Compound & Symmetry & System & Method & Remark & Result \\
\hline
K2LiAlH6 & Fm-3m & Sr substituting for K, 1 in 8 & DFT (PBEsol) & doubtful & ΔE$_{sub}$ 0.0 eV \\
CuAl$_{5}$ intermetallic & P-6m2 & neutral antisite Cu on the Al sublattice (Cu$_{Al}$) (site 2 of 3), cell size N$_{atoms}$ = 24 & DFT-LDA & - & density of states within about 0.4 eV of the Fermi energy 0.400 states/eV per atom \\
InGa$_{3}$N$_{2}$As$_{2}$ & Cmm2 & - & r2SCAN meta-GGA & - & density of states within about 0.4 eV of the Fermi energy 0.107 states/eV per atom \\
CsNaPH & P3m1 & (11-20) surface, 5.1 Å slab & HSE06 hybrid DFT & - & theoretical E$_{g}$ 1.0 eV \\
KAsSeO$_{6}$ & P312 & (11-20) surface, 4.8 Å slab & DFT (PBEsol) & - & theoretical lowest direct band-gap energy E$_{dir}$ 2.577 eV \\
HgZn$_{3}$S$_{3}$Te & Cm & Li substitutional on Hg (Li$_{Hg}$), 1 in every 4 substituted & DFT (PBEsol) & doubtful & net μ$_{spin}$ per cell 0.111 Bohr magnetons; maximum spin magnetic moment on a single atom 0.031 Bohr magnetons \\
Co$_{3}$AuSn$_{2}$ intermetallic & P-3m1 & - & DFT (PBEsol) & without LO-TO splitting & highest phonon wavenumber at q = 0 (without LO–TO splitting) 226 cm⁻¹ \\
titanium silver fluoride TiAgF$_{6}$ & P-1 & - & r2SCAN meta-GGA & - & maximum spin magnetic moment on a single atom 0.647 Bohr magnetons \\
NbNiCuAl intermetallic & F-43m & (110) surface, 10.6 Å slab & optB86b-vdW & - & workfunction 4.8 eV \\
CdZn4SeTe4 & R3m & (11-20) surface, 4.3 Å film & r2SCAN+SOC & doubtful: it includes the strain energy of another functional's geometry & E$_{surf}$ 0.2 J/m² \\
Zn$_{2}$Cl$_{3}$Br & Pmm2 & Al substitutional on Zn (Al$_{Zn}$) (next to 2 Br and 2 Cl), 1 in every 8 substituted & r2SCAN+D3(BJ) & - & ΔE$_{sub}$ 1.4 eV \\
Ti3CrN4 & R-3m & (11-20) surface, 4.5 Å film & r2SCAN meta-GGA & - & theoretical E$_{g}$ 0.0 eV \\